{"formula": "InZnAg2Ca", "sg": "Imm2", "xc": "r²SCAN", "mean atoms-in-molecules (AIM) charge on Ca [e]": 1.42, "mean atoms-in-molecules (AIM) charge on Ag [e]": -0.58, "mean atoms-in-molecules (AIM) charge on Zn [e]": -0.31, "mean atoms-in-molecules (AIM) charge on In [e]": 0.05}
{"formula": "SnScCuTeSe2", "sg": "Cmcm", "xc": "r²SCAN", "mean atoms-in-molecules (AIM) charge on Cu [e]": 0.21, "mean atoms-in-molecules (AIM) charge on Sc [e]": 1.75, "mean atoms-in-molecules (AIM) charge on Sn [e]": 0.94, "mean atoms-in-molecules (AIM) charge on Te [e]": -0.84, "mean atoms-in-molecules (AIM) charge on Se [e]": -1.03}
{"formula": "GaIr5Fe4", "sg": "P4/mmm", "xc": "r²SCAN", "mean atoms-in-molecules (AIM) charge on Fe [e]": 0.85, "mean atoms-in-molecules (AIM) charge on Ir [e]": -0.85, "mean atoms-in-molecules (AIM) charge on Ga [e]": 0.88}
{"formula": "Mg5Y6Ge", "sg": "Cmmm", "xc": "r²SCAN", "mean atoms-in-molecules (AIM) charge on Y [e]": 1.08, "mean atoms-in-molecules (AIM) charge on Mg [e]": -0.82, "mean atoms-in-molecules (AIM) charge on Ge [e]": -2.41}
{"formula": "NASICON-type NaZr2As3O12", "xc": "r²SCAN", "mean atoms-in-molecules (AIM) charge on Na [e]": 0.91, "mean atoms-in-molecules (AIM) charge on Zr [e]": 2.79, "mean atoms-in-molecules (AIM) charge on As [e]": 2.93, "mean atoms-in-molecules (AIM) charge on O [e]": -1.27}
{"formula": "C11H12O5", "sg": "P1", "xc": "r²SCAN+rVV10", "mean atoms-in-molecules (AIM) charge on C [e]": 0.38, "mean atoms-in-molecules (AIM) charge on H [e]": 0.16, "mean atoms-in-molecules (AIM) charge on O [e]": -1.23}
{"formula": "TcTl2ClF5", "sg": "I4mm", "xc": "r²SCAN", "mean atoms-in-molecules (AIM) charge on Tl [e]": 0.89, "mean atoms-in-molecules (AIM) charge on Tc [e]": 2.27, "mean atoms-in-molecules (AIM) charge on Cl [e]": -0.56, "mean atoms-in-molecules (AIM) charge on F [e]": -0.70}
{"formula": "PtRb2Se2", "sg": "Immm", "xc": "r²SCAN+rVV10", "mean atoms-in-molecules (AIM) charge on Rb [e]": 0.78, "mean atoms-in-molecules (AIM) charge on Pt [e]": -0.15, "mean atoms-in-molecules (AIM) charge on Se [e]": -0.70}